Within HSEsol, CaCo5Zn7 (C2, no. 5) is found to have a N(E) within ~0.4 eV of E_F of 0.270 states/eV per atom, a spin polarisation of the electronic states near the Fermi level of 3.53 % and a maximum site-projected spin moment of 2.053 μB. CuAgPbTe3 (P1, no. 1) was studied in r2SCAN, where its N(E) within ~0.4 eV of E_F equals 0.474 states/eV per atom and its formation energy referenced to the Imm2 phases of Cu2PbTe3 and Ag2PbTe3 equals -0.238 meV/atom. Pt substituting for Cu in Ag5Cu (P-3m1) (1 in 4) was studied in HSE06, where its N(E) within ~0.4 eV of E_F equals 0.223 states/eV per atom. Within PBEsol, Ba5Sr4Ca4 (P-1, no. 2) is found to have a N(E) within ~0.4 eV of E_F of 1.389 states/eV per atom. A Rh_Fe center in RbFe2Te3 (C2221, no. 20) (1 in every 8 substituted) was studied in HSE06 (remark: doubtful: the cells may differ in a second way, such as a distortion that only some of them made, so their differences needn't come from the stated change), where its N(E) within ~0.4 eV of E_F equals 0.049 states/eV per atom. A V_I (q = 0) center in Rb2NbBr4I2 (I4/mmm, no. 139) (36-atom simulation cell) was studied in r2SCAN (remark: doubtful: a missing or small moment may come from starting with too little spin, or none), where its N(E) within ~0.4 eV of E_F equals 0.821 states/eV per atom. SrRuIrSi2 (I-4m2, no. 119) was studied in OFR2, where its N(E) within ~0.4 eV of E_F equals 0.405 states/eV per atom. An In_Cu center in La2Cu2O5 (Pbam, no. 55) (1 in every 8 substituted) was studied in PBEsol, where its N(E) within ~0.4 eV of E_F equals 0.213 states/eV per atom. Within HSE06, a Cd_Al center in Ti3AlB4 (Pmmm, no. 47) (1 in every 4 substituted) is found to have a N(E) within ~0.4 eV of E_F of 0.252 states/eV per atom. Pt substituting for Au in Mg6AuZn (C2/m) (1 in 4) was studied in PBEsol, where its N(E) within ~0.4 eV of E_F equals 0.346 states/eV per atom. Within HSE06, a Co_Ni center in Ni2Cu4Al9 (P-3m1, no. 164) (1 in every 6 substituted) is found to have a N(E) within ~0.4 eV of E_F of 0.175 states/eV per atom. Within PBEsol, Ti2RhPtGa2 (P-6m2, no. 187) is found to have a N(E) within ~0.4 eV of E_F of 0.604 states/eV per atom. A neutral Sc-on-In antisite in Sc3In2Al (P4/mmm) (24-atom cell) was studied in r2SCAN, where its N(E) within ~0.4 eV of E_F equals 0.800 states/eV per atom. Within LDA, a Nb_W center in WVO4 (P-421m, no. 113) (12.5% Nb substitution) is found to have a N(E) within ~0.4 eV of E_F of 0.584 states/eV per atom, a spin polarisation of the electronic states near the Fermi level of 26.62 % and a maximum site-projected spin moment of 1.826 μB. Within BLYP, HfTaPd6 (P63/mmc, no. 194) is found to have a N(E) within ~0.4 eV of E_F of 0.355 states/eV per atom. Within r2SCAN, a Co_Ni center in HfNbNiSi2 (C2/m, no. 12) (1 in every 6 substituted) is found to have a N(E) within ~0.4 eV of E_F of 0.510 states/eV per atom.